Task: estimate the GGA-PBEsol result for SrCaCd2Sn2 [P3m1].
Answer: D(E) averaged from about 0.2 eV below to about 0.2 eV above E_F 0.120 states/eV per atom, G_VRH 31.97 GPa, polycrystalline Young's modulus (Hill) 77.82 GPa, second-order elastic constant C11 95.98 GPa, second-order elastic constant C12 39.33 GPa and second-order elastic constant C13 22.67 GPa

Q: What does SCAN+rVV10 give for Ca₄Pt [Pm3̄m, no. 221]?
A: The D(E) averaged from about 0.2 eV below to about 0.2 eV above E_F is 0.623 states/eV per atom.

Q: What does GGA-PBEsol give for Rh₂In₂Sn [P3̄m1, no. 164] ((0001) in-plane biaxial strain of -3%)?
A: The D(E) averaged from about 0.2 eV below to about 0.2 eV above E_F is 0.394 states/eV per atom and the mean biaxial stress (tension positive) is -6.770 GPa.

Q: What does optB88-vdW give for IrPdCuGa [F4̄3m, no. 216]?
A: The D(E) averaged from about 0.2 eV below to about 0.2 eV above E_F is 0.355 states/eV per atom and the average v_F is 5.631 10⁵ m/s.

Task: estimate the SCAN+rVV10 result for TaCuNi [P6₃/mmc, no. 194] (keeping the TaIrNi lattice).
Answer: D(E) averaged from about 0.2 eV below to about 0.2 eV above E_F 0.640 states/eV per atom and largest on-site spin moment 0.000 Bohr magnetons

Task: estimate the HSEsol result for Ti₃Cu₂ [I4/mmm, no. 139].
Answer: D(E) averaged from about 0.2 eV below to about 0.2 eV above E_F 0.774 states/eV per atom

Q: What does HSE give for CuAl4Si [R-3m] (remark: doubtful: the k-mesh, or the interpolation on it, may be too coarse)?
A: The D(E) averaged from about 0.2 eV below to about 0.2 eV above E_F is 0.276 states/eV per atom.

Q: What does GGA-PBEsol give for PtRhCu₆ [P4/mmm, no. 123]?
A: The D(E) averaged from about 0.2 eV below to about 0.2 eV above E_F is 0.689 states/eV per atom, the G_VRH is 55.78 GPa, the polycrystalline Young's modulus (Hill) is 152.9 GPa, the second-order elastic constant C11 is 230.7 GPa, the second-order elastic constant C12 is 181.4 GPa and the second-order elastic constant C13 is 179.9 GPa.

Q: What does AM05 give for WNi4 [I4/m] (+2.4% uniaxial strain along [110])?
A: The D(E) averaged from about 0.2 eV below to about 0.2 eV above E_F is 0.894 states/eV per atom, the strain-induced change in total energy is 4.597 meV/atom and the uniaxial stress σ (positive in tension) is 5.693 GPa.

Q: What does DFT-LDA give for PdNiSi [P4/nmm, no. 129] (keeping the PdNiGe lattice)?
A: The D(E) averaged from about 0.2 eV below to about 0.2 eV above E_F is 0.146 states/eV per atom.

Q: What does rVV10 give for 3R-NbSe2 [R3m] (-1.5% uniaxial strain along [11-20], other dimensions held)?
A: The D(E) averaged from about 0.2 eV below to about 0.2 eV above E_F is 0.968 states/eV per atom, the average v_F is 2.290 10⁵ m/s, the strain-induced change in total energy is 2.206 meV/atom and the uniaxial stress σ (positive in tension) is -2.123 GPa.

Task: estimate the optB88-vdW result for NbAuAl₂ [P4/mmm, no. 123].
Answer: D(E) averaged from about 0.2 eV below to about 0.2 eV above E_F 0.338 states/eV per atom, average v_F 4.849 10⁵ m/s, G_VRH 61.47 GPa, polycrystalline Young's modulus (Hill) 161.1 GPa, second-order elastic constant C11 208.5 GPa and second-order elastic constant C12 125.9 GPa